Computed values

When the Ti_Hf–Oᵢ pair in baddeleyite-type HfO₂ (+1 charge state, S = 1/2, symmetry close to C1) is calculated with PBEsol on HSE06 geometries, the total hafnium spin population is -0.01 electrons, the total oxygen spin population is 1.01 electrons and the total titanium spin population is -0.01 electrons.
When the P_Si–Ti_Hf pair in hafnon (HfSiO₄) (-2 charge state, S = 1/2, symmetry close to C1) is calculated with DD-PBE0 on HSE06 geometries, the total hafnium spin population is 0.01 electrons, the total oxygen spin population is 0.07 electrons, the total phosphorus spin population is 0.00 electrons, the total silicon spin population is 0.00 electrons and the total titanium spin population is 0.92 electrons.